DFT results

r2SCAN+rVV10 predicts that the S_Ni⁰ defect in Ni1 P1 S3 (space group C2/m) (simulation box of 30 atoms) has a total spin magnetic moment of the cell of 2 μB and a maximum spin magnetic moment on a single atom of 1.417 μB.
vdW-DF-C09 gives the F_i⁰ defect in graphite (C) (space group P63/mmc) (simulation box of 48 atoms) (remark: doubtful: the moment doesn't fit the electron count, so bands are partly filled on this k-mesh) a total spin magnetic moment of the cell of 0.556 μB and a maximum spin magnetic moment on a single atom of 0.058 μB.
DFT (r2SCAN) predicts that the Ni_Ag defect in Ag1 C1 Cd2 Cl1 (space group Pm) (substituted fraction x = 1/6) has a total spin magnetic moment of the cell of 1 μB and a maximum spin magnetic moment on a single atom of 0.796 μB.
DFT (PBEsol) predicts that the V_Hf⁰ defect in alpha-NaFeO2-type SrHfN2 (simulation box of 28 atoms) (remark: doubtful: the moment doesn't fit the electron count, so bands are partly filled on this k-mesh) has a total spin magnetic moment of the cell of 3.267 μB and a maximum spin magnetic moment on a single atom of 0.265 μB.
SCAN predicts that the P_O defect (next to 2 Zr) in Ba2 O6 Sn1 Zr1 (space group P4/mmm) (substituted fraction x = 1/24) has a total spin magnetic moment of the cell of 1 μB and a maximum spin magnetic moment on a single atom of 0.327 μB.
PW91 gives Ga substituting for Si (site 2 of 5) in Si5GeN8 (space group Cc) (1 in 10) (remark: doubtful: the moment doesn't fit the electron count, so bands are partly filled on this k-mesh) a total spin magnetic moment of the cell of 0.500 μB and a maximum spin magnetic moment on a single atom of 0.090 μB.
PBE+D3(BJ) predicts that the Sn_Sb defect in As1 Ga1 In1 Sb1 (space group P3m1) (substituted fraction x = 1/9) (remark: doubtful: the moment doesn't fit the electron count, so bands are partly filled on this k-mesh) has a total spin magnetic moment of the cell of 0.679 μB and a maximum spin magnetic moment on a single atom of 0.071 μB.
DFT-LDA predicts that a neutral In vacancy (site 3 of 4) in In4Al3GaSe12 (space group R3) (40-atom cell) (remark: doubtful: the moment doesn't fit the electron count, so bands are partly filled on this k-mesh) has a total spin magnetic moment of the cell of 1.106 μB and a maximum spin magnetic moment on a single atom of 0.152 μB.
DFT (PBEsol) gives the Cs_Rb defect in Cl6 Ni1 Rb2 Zn1 (space group P-3) (substituted fraction x = 1/6) a total spin magnetic moment of the cell of 6 μB and a maximum spin magnetic moment on a single atom of 1.417 μB.
hybrid DFT (HSE06) predicts that the V_P⁰ defect in As2 Ga1 In2 P1 (space group P3m1) (simulation box of 24 atoms) has a total spin magnetic moment of the cell of 0.996 μB and a maximum spin magnetic moment on a single atom of 0.084 μB.
DFT (PBE) predicts that the Fe_Ga defect (next to 3 P and 1 Sb) in As2 Ga5 P2 Sb1 (space group Cm) (substituted fraction x = 1/15) (remark: doubtful: the moment doesn't fit the electron count, so bands are partly filled on this k-mesh) has a total spin magnetic moment of the cell of 4 μB and a maximum spin magnetic moment on a single atom of 3.035 μB.
DFT-LDA gives the V_Si⁰ defect in Ge1 Si1 (space group P3m1) (simulation box of 36 atoms) (remark: doubtful) a total spin magnetic moment of the cell of 0.238 μB and a maximum spin magnetic moment on a single atom of 0.041 μB.
DFT (PBEsol) gives the Cd_Li defect in Cl3 Cs1 Li2 (space group Cmcm) (substituted fraction x = 1/8) a total spin magnetic moment of the cell of 1 μB and a maximum spin magnetic moment on a single atom of 0.203 μB.
DFT-LDA predicts that the Ge_B defect in a sheet of B1 N1 (substituted fraction x = 1/16) has a total spin magnetic moment of the cell of 1 μB and a maximum spin magnetic moment on a single atom of 0.649 μB.
DFT-LDA predicts that a neutral Bi vacancy in Bi2O2Se (space group I4/mmm) (25-atom cell) (remark: doubtful: the moment doesn't fit the electron count, so bands are partly filled on this k-mesh) has a total spin magnetic moment of the cell of 1.34 μB and a maximum spin magnetic moment on a single atom of 0.220 μB.
PBE+D4 gives the P_S defect in Ga2 S1 Se1 (space group P63mc) (1-in-8 doping, with -1.5% equibiaxial strain parallel to (0001)) (remark: doubtful: the moment doesn't fit the electron count, so bands are partly filled on this k-mesh) a total spin magnetic moment of the cell of 0.556 μB and a maximum spin magnetic moment on a single atom of 0.146 μB.
PBEsol+D3(BJ) predicts that Sb substituting for Sn (4-fold site) in Sn3N4 (space group I41/amd) (1 in 12) (remark: doubtful) has a total spin magnetic moment of the cell of 0.220 μB and a maximum spin magnetic moment on a single atom of 0.044 μB.
DFT (PBEsol) gives C substituting for N (site 1 of 2) in beta-Si3N4 (space group P63/m) (1 in 16) a total spin magnetic moment of the cell of 1 μB and a maximum spin magnetic moment on a single atom of 0.733 μB.
revPBE gives the V_Cd⁰ defect (next to 1 S and 3 Se) in Cd2 S1 Se1 (space group P3m1) (simulation box of 32 atoms) (remark: doubtful) a total spin magnetic moment of the cell of 0.146 μB and a maximum spin magnetic moment on a single atom of 0.052 μB.
DFT (r2SCAN) gives a neutral Sn vacancy in SnSiO4 (space group Cmmm) (under -1.5% of biaxial strain in the (010) plane ({110} on the underlying tetragonal axes), 24-atom cell) (remark: doubtful: the moment doesn't fit the electron count, so bands are partly filled on this k-mesh) a total spin magnetic moment of the cell of 2.44 μB and a maximum spin magnetic moment on a single atom of 0.683 μB.
DFT (PBEsol) predicts that the V_Zn⁰ defect (site 1 of 4) in Cd1 Mg1 O6 Zn4 (space group P3m1) (simulation box of 36 atoms) (remark: doubtful: the moment doesn't fit the electron count, so bands are partly filled on this k-mesh) has a total spin magnetic moment of the cell of 1.692 μB and a maximum spin magnetic moment on a single atom of 0.301 μB.
DFT-LDA gives the Sb_Ge defect (site 2 of 2) in Ge2 N4 Sn1 (space group Cc) (substituted fraction x = 1/8) (remark: doubtful) a total spin magnetic moment of the cell of 0.072 μB and a maximum spin magnetic moment on a single atom of 0.015 μB.
DFT (PBEsol) predicts that the V_Cd⁰ defect (site 3 of 6) in Cd3 S1 Se2 (space group P3m1) (simulation box of 36 atoms) (remark: doubtful: the moment doesn't fit the electron count, so bands are partly filled on this k-mesh) has a total spin magnetic moment of the cell of 1.299 μB and a maximum spin magnetic moment on a single atom of 0.131 μB.
DFT (PBEsol) predicts that the V_Al⁰ defect in Al2 La1 O6 Y1 (space group R32) (simulation box of 40 atoms) has a total spin magnetic moment of the cell of 3 μB and a maximum spin magnetic moment on a single atom of 0.328 μB.
HSEsol gives the Sb_Se defect (site 5 of 5) in Bi2 Cu1 La1 Se5 (space group P3m1) (substituted fraction x = 1/20) (remark: doubtful) a total spin magnetic moment of the cell of 0.499 μB and a maximum spin magnetic moment on a single atom of 0.063 μB.
DFT-LDA gives Ba substituting for Y in LaYO3 (space group R32) (1 in 6) (remark: doubtful: the moment doesn't fit the electron count, so bands are partly filled on this k-mesh) a total spin magnetic moment of the cell of 0.738 μB and a maximum spin magnetic moment on a single atom of 0.089 μB.
DFT (PBEsol) predicts that Al9 N16 S2 Sc9 (space group P31m) (long dopant–dopant distance) (remark: doubtful) has a total spin magnetic moment of the cell of 0.415 μB and a maximum spin magnetic moment on a single atom of 0.107 μB.
r2SCAN+D3(BJ)-ATM gives the Cu_Cd defect in Cd1 S1 Te5 Zn5 (space group P3m1) (substituted fraction x = 1/4) (remark: doubtful: the moment doesn't fit the electron count, so bands are partly filled on this k-mesh) a total spin magnetic moment of the cell of 0.551 μB and a maximum spin magnetic moment on a single atom of 0.110 μB.
PBE+D3(BJ) gives a neutral H vacancy (site 2 of 3) in CsLiH4SO5 (space group Cm) (24-atom cell) a total spin magnetic moment of the cell of 1 μB and a maximum spin magnetic moment on a single atom of 0.161 μB.
PBE+D3(BJ) predicts that the N_S defect (site 2 of 3) in S3 Se1 W2 (space group P3m1) (substituted fraction x = 1/12) (remark: doubtful) has a total spin magnetic moment of the cell of 0.117 μB and a maximum spin magnetic moment on a single atom of 0.017 μB.
DFT (PBEsol) predicts that the N_i⁰ defect in α-NaH2N (simulation box of 32 atoms) has a total spin magnetic moment of the cell of 1 μB and a maximum spin magnetic moment on a single atom of 0.322 μB.
revPBE+D3(BJ) gives the V_Ga⁰ defect (site 2 of 4) in Al1 Ga4 In1 N6 (space group Cm) (simulation box of 36 atoms) a total spin magnetic moment of the cell of 3 μB and a maximum spin magnetic moment on a single atom of 0.746 μB.